I4/mmm NbPd3(001)/P63/mmc Al5C3N(0001) by r²SCAN+rVV10 -> minimum interfacial distance 2.24 Å, interfacial dipole shift 1.62 eV
Fm-3m ZrB12(110) on R-3m TlSbTe2(10-14), fit 3 by r²SCAN+rVV10 -> minimum interfacial distance 2.19 Å
P42/mnm TaO2(100)/R-3 ZnTiO3(0001) by r²SCAN+rVV10 -> minimum interfacial distance 1.95 Å, interfacial dipole shift 0.824 eV
Im-3m Ta(100) on Pnma YF3(010), fit 2 by r²SCAN+rVV10 -> minimum interfacial distance 2.17 Å, interfacial dipole shift 0.983 eV
P63/mcm Zr5Si3(0001) on P-3m1 Pr2O3(0001) by r²SCAN+rVV10 -> minimum interfacial distance 2.06 Å, interfacial dipole shift 0.917 eV
R-3m Bi2Te2S(0001)/Fd-3m Si(111) by r²SCAN+rVV10 -> minimum interfacial distance 2.59 Å
Cmc21 BaMgF4(010)/P41212 SiO2(100) by r²SCAN+rVV10 -> minimum interfacial distance 1.60 Å
P4/mmm CoPt(100) on Cmc21 Y3GaO6(110) by r²SCAN+rVV10 -> minimum interfacial distance 2.09 Å, interfacial dipole shift 1.35 eV
C2/m NbTe2(20-1)/P42/mnm MgF2(101) by r²SCAN+rVV10 -> minimum interfacial distance 3.10 Å, interfacial dipole shift -0.0783 eV
Im-3m Ta(110)/R-3m RbLaS2(0001) by r²SCAN+rVV10 -> minimum interfacial distance 3.72 Å, interfacial dipole shift 2.45 eV
C2 Ni5Ge3(100) on P63/mmc InSe(0001) by r²SCAN+rVV10 -> minimum interfacial distance 2.24 Å, interfacial dipole shift -0.179 eV
Fm-3m Au(111) on P3121 AlPO4(0001) by r²SCAN+rVV10 -> minimum interfacial distance 2.33 Å, interfacial dipole shift -1.79 eV